compound & system & theory & remark & C 1s BE (vs. E$_{vac}$ of the adsorbate-free surface, one-point calibration to experiment) [eV] \\
\hline
(0001)-oriented crystalline SiO$_{2}$ (α-quartz) with 9.7 geminal surface hydroxyls per nm² & C atom (in C12H33N4Zr; bonded to 2 H, N and C; C-N 1.45 Å, C-C 1.53 Å; one of 3 alike) of reacted Zr(NEtMe)4 (turned into C12H33N4Zr (with H from the slab, on O)), adsorbed at an areal density of 0.70/nm² & r2SCAN ΔSCF on r2SCAN+rVV10 geometries & its lab check passed, but had no case like this; other products may be lower & 290.69 \\